We ran r2SCAN+rVV10 on a P-for-Se substitution (site 3 of 3) in Mg<sub>4</sub>Zn<sub>4</sub>S<sub>5</sub>Se<sub>3</sub> (P3m1) (substitution level 1/9) and found that its total spin moment per cell is 1 μ_B and its maximum site-projected spin moment is 0.428 μ_B.

We ran r2SCAN on CuIn<sub>3</sub> (P2<sub>1</sub>/m) and found that its theoretical VBM–CBM gap is 0.0 eV.

We ran HSE06 on Zr<sub>2</sub>TiAl (Fm-3m) and found that its near-Fermi-level density of states (DOS, window half-width ≈ 0.2 eV) is 0.552 states/eV per atom, its DOS spin polarization near E<sub>F</sub> is -42.59 % and its maximum site-projected spin moment is 1.875 μ_B.

We ran PBEsol on neutral Pd on the Si site in TiPd<sub>5</sub>Si (P4/mmm) (supercell of 28 atoms) and found that its near-Fermi-level density of states (DOS, window half-width ≈ 0.4 eV) is 0.349 states/eV per atom.

We ran PBEsol on Cs<sub>3</sub>Ag<sub>3</sub>As<sub>2</sub> (R-3m) and found that its bulk modulus B<sub>0</sub> is 22 GPa.

When a Zr<sub>5</sub>Fe<sub>4</sub>Rh(110) slab (P4/mmm) (slab thickness = 4.5 Å) is calculated with PBEsol, the net spin moment is 0.3 μB per atom.

We ran BEEF-vdW on a neutral Pt vacancy (next to 3 Ge, 4 Pt and 2 Si) in Pt<sub>6</sub>Ge<sub>3</sub>Si (C2/m) (supercell of 30 atoms) and found that its near-Fermi-level density of states (DOS, window half-width ≈ 0.4 eV) is 0.355 states/eV per atom.

We ran PBEsol+DMFT on a neutral Cr vacancy in AgCr<sub>4</sub>AlS<sub>8</sub> (F-43m) (supercell of 28 atoms) (remark: not the ground state) and found that its maximum long-time d-shell magnetic moment in the paramagnetic phase is 3.118 μ_B and its largest unscreened (instantaneous) d-shell local moment is 3.331 μ_B.

When an I-for-Cl substitution in BaBi<sub>4</sub>O<sub>6</sub>Cl<sub>2</sub> (I4/mmm) (substitution level 1/4) is calculated with rVV10, the substitution energy is 0.7 eV.

We ran Stillinger-Weber (force field) on CdZn<sub>2</sub>SSe<sub>2</sub> (I-4m2) and found that its single-crystal elastic constant C44 is 41.63 GPa, its Hill-averaged Poisson ratio is 0.293, its longitudinal acoustic velocity (polycrystalline average) is 4.768 km/s, its aggregate shear-wave velocity V<sub>S</sub> is 2.580 km/s and its θ<sub>D</sub> from elastic constants is 299.7 K.

We ran r2SCAN on a Fe-for-vanadium substitution in B2 VRu (Pm-3m) (substitution level 1/16) (remark: doubtful: the cells may be in different spin or electronic states, so their differences needn't come from the stated change) and found that its a-axis length is 2.992 Å and its relative change in volume per atom is 0.583 %.

We ran vdW-DF2 on CaPb<sub>2</sub>O<sub>2</sub>Cl<sub>2</sub> (C2/m) and found that its hole eff. mass (directional harmonic avg.) is 1.753 m₀.